Calculated properties

Q: What does harmonic transition-state theory on r2SCAN+rVV10//rev-vdW-DF2 give for the reaction HI* + F* → HF* + I* on Ru(0001) (remark: the same calculation in rev-vdW-DF2 missed its lab check on barriers; a lower minimum lies just before the saddle)?
A: The log10 of the forward rate constant in s⁻¹ (200 °C, per site at unit coverages) is 13.0, the log10 of the forward rate constant in s⁻¹ (300 °C, per site at unit coverages) is 13.1 and the log10 of the forward rate constant in s⁻¹ (400 °C, per site at unit coverages) is 13.1.

Q: What does harmonic transition-state theory on r2SCAN+rVV10//rev-vdW-DF2 give for the decomposition of surface-bound Zn(C2H5)F to surface-bound Zn(C2H5) and fluorine adatom on Rh(111) (remark: the same calculation in rev-vdW-DF2 missed its lab check on barriers; the slab's lower magnetic state isn't used)?
A: The log10 of the forward rate constant in s⁻¹ (200 °C) is 10.0, the log10 of the forward rate constant in s⁻¹ (300 °C) is 10.6, the log10 of the forward rate constant in s⁻¹ (400 °C) is 10.9, the log10 of the backward rate constant in s⁻¹ (300 °C, per site at unit coverages) is 12.0 and the log10 of the reaction probability per collision from the gas (300 °C) is 0.0.

Q: What does harmonic transition-state theory on rev-vdW-DF2 give for the reaction Mo(CO)6* → Mo(CO)5* + CO* on Mo(110) precovered with 11.4 O per nm² (1.75 nm² cell) (remark: this method missed its lab check on clean surfaces' barriers; the layer rearranges into a higher form than its reference, and a lower one may exist; the layer has a lower arrangement that the search missed; may be too fast, as any rise to the separated fragments isn't counted)?
A: The log10 of the forward rate constant in s⁻¹ (200 °C) is 6.6, the log10 of the forward rate constant in s⁻¹ (300 °C) is 7.7 and the log10 of the forward rate constant in s⁻¹ (400 °C) is 8.4.

Q: What does harmonic transition-state theory on RPBE//rev-vdW-DF2 give for the reaction Co(CH3CH(CH2)NC(CH3)NCH(CH3)CH3)(iPr-amd)* → Co(iPr-amd)* + CH3CH(CH2)NC(CH3)NCH(CH3)CH3* on Co(0001) (iPr-amd: N,N'-diisopropylacetamidinate) (remark: the barrier may be far too high, as the path may not begin at the reactant's lowest pose; no saddle was found on the path)?
A: The log10 of the forward rate constant in s⁻¹ (200 °C) is 2.1, the log10 of the forward rate constant in s⁻¹ (300 °C) is 4.2, the log10 of the forward rate constant in s⁻¹ (400 °C) is 5.7 and the log10 of the backward rate constant in s⁻¹ (300 °C, per site at unit coverages) is -2.5.